Task: estimate the PBEsol+DMFT result for VP4 [C2/c] (-0.8% biaxial strain in the (100) plane).
Answer: largest persistent d-electron local moment in the paramagnet 0.570 μB, largest instantaneous d-shell moment m$_{inst}$ 1.948 μB and quasiparticle mass enhancement factor m*/m$_{b}$ 1.565

Task: estimate the PBEsol+DMFT result for hexagonal Ti$_{2}$CdC [No. 194].
Answer: largest persistent d-electron local moment in the paramagnet 0.107 μB, largest instantaneous d-shell moment m$_{inst}$ 1.575 μB and quasiparticle mass enhancement factor m*/m$_{b}$ 1.114

Q: What does PBEsol+DMFT give for orthorhombic TaTiCo [No. 46]?
A: The largest persistent d-electron local moment in the paramagnet is 0.120 μB, the largest instantaneous d-shell moment m$_{inst}$ is 1.614 μB and the quasiparticle mass enhancement factor m*/m$_{b}$ is 1.151.

Q: What does PBEsol+DMFT give for MoP [Pnma]?
A: The largest persistent d-electron local moment in the paramagnet is 0.113 μB, the largest instantaneous d-shell moment m$_{inst}$ is 1.737 μB and the quasiparticle mass enhancement factor m*/m$_{b}$ is 1.121.

Q: What does PBEsol+DMFT give for rhombohedral LaCuO$_{3}$ [No. 167]?
A: The largest persistent d-electron local moment in the paramagnet is 0.103 μB, the largest instantaneous d-shell moment m$_{inst}$ is 0.941 μB and the quasiparticle mass enhancement factor m*/m$_{b}$ is 1.314.

Task: estimate the PBEsol+DMFT result for trigonal Mg$_{3}$Mn$_{3}$Se$_{4}$Te$_{2}$ [No. 156] (remark: not the ground state).
Answer: largest persistent d-electron local moment in the paramagnet 4.830 μB and largest instantaneous d-shell moment m$_{inst}$ 4.848 μB

Q: What does PBEsol+DMFT give for MnCoPtNi [Pmmm] (-0.75% biaxial strain in the (001) plane)?
A: The largest persistent d-electron local moment in the paramagnet is 3.669 μB and the largest instantaneous d-shell moment m$_{inst}$ is 3.814 μB.

Task: estimate the PBEsol+DMFT result for CsCl-type RhIn [Pm-3m].
Answer: largest persistent d-electron local moment in the paramagnet 0.089 μB, largest instantaneous d-shell moment m$_{inst}$ 1.142 μB and quasiparticle mass enhancement factor m*/m$_{b}$ 1.140

Q: What does PBEsol+DMFT give for D022 VNi$_{3}$?
A: The largest persistent d-electron local moment in the paramagnet is 0.257 μB, the largest instantaneous d-shell moment m$_{inst}$ is 1.909 μB and the quasiparticle mass enhancement factor m*/m$_{b}$ is 1.414.

Task: estimate the PBEsol+DMFT result for TiAuGa [F-43m].
Answer: largest persistent d-electron local moment in the paramagnet 0.011 μB and largest instantaneous d-shell moment m$_{inst}$ 1.626 μB

Task: estimate the PBEsol+DMFT result for tetragonal TaIrRhZn [No. 119] (+0.75% uniaxial strain along [001]).
Answer: largest persistent d-electron local moment in the paramagnet 0.022 μB, largest instantaneous d-shell moment m$_{inst}$ 1.188 μB and quasiparticle mass enhancement factor m*/m$_{b}$ 1.029

Q: What does PBEsol+DMFT give for gupeiite (Fe$_{3}$Si) (-3.6% uniaxial strain along [110], other dimensions held)?
A: The largest persistent d-electron local moment in the paramagnet is 2.305 μB and the largest instantaneous d-shell moment m$_{inst}$ is 2.582 μB.